DFT results

Q: What does HSE06 give for an O vacancy holding one H in amorphous In-Zn oxide (In:Zn = 1:2) (mean over 3 sites with 4 Zn around the site) (remark: a learned potential made the glass; not checked against measurements; leaves out levels buried in the valence band; some of its traps are shallow in r2SCAN, and may ionise in a larger cell)?
A: The filled Kohn-Sham defect level relative to the conduction band minimum (charge -1) is -0.46 eV.